Simulation summary

* AlPd$_2$Pt$_{13}$ (Amm2), pair in the middle configuration: r2SCAN shortest Al–Al distance 4.809 Å
* Ti2Ir3Sn2 (R3m): r²SCAN+SOC (remark: doubtful: it includes the strain energy of another functional's geometry) formation energy from the elements -0.64 eV atom⁻¹
* BaS$_6$Ta$_2$ (C2/m): r2SCAN orientationally averaged effective hole mass (harmonic average) 0.598 m₀
* Fe$_2$GaNi (I4/mmm), (100) slab, film thickness 5.2 Å: HSE06 density of electronic states g(E) within roughly 0.2 eV on either side of the Fermi level 0.271 states/eV per atom, spin polarisation of the electronic states near the Fermi level -7.59 %, highest spin magnetic moment among all atomic sites 3.175 Bohr magnetons
* Br$_3$ClGeRb$_2$ (Immm), (100) slab, film thickness 10.3 Å: PBEsol surface energy 0.15 J/m2
* CoMg$_2$Sn (P6$_3$/mmc): r2SCAN density of electronic states g(E) within roughly 0.2 eV on either side of the Fermi level 0.551 states/eV per atom
* Al$_2$Au$_2$Y (I4/mmm), (100) slab, film thickness 4.1 Å: TM WF 4.48 eV
* CaMg$_6$O$_8$V (P4/mmm), neutral vanadium-on-Mg antisite defect (site 2 of 3), cell size N$_{atoms}$ = 32: r2SCAN net spin magnetic moment per cell 9 Bohr magnetons, highest spin magnetic moment among all atomic sites 2.385 Bohr magnetons
* Os$_2$Si$_2$U (C2/m), neutral Os vacancy defect (Vac$_{\mathrm{Os}}$), 30-atom simulation cell, with respect to the elemental phases: PET-OMat-S (machine-learned potential) E$_f$ 1.77 eV
* EuAu2Ge2 (I4/mmm): HISS density of electronic states g(E) within roughly 0.2 eV on either side of the Fermi level 0.247 states/eV per atom, spin polarisation of the electronic states near the Fermi level 1.88 %, highest spin magnetic moment among all atomic sites 6.977 Bohr magnetons
* Cr$_2$ScW$_3$ (Cm): MS-PBEl (remark: doubtful: it includes the strain energy of another functional's geometry) formation energy from the elements 0.23 eV atom⁻¹
* TaNb6 (I4/mmm), neutral Ta vacancy, 35-atom cell, Ta-rich: r²SCAN+SOC E$_f$ 2.85 eV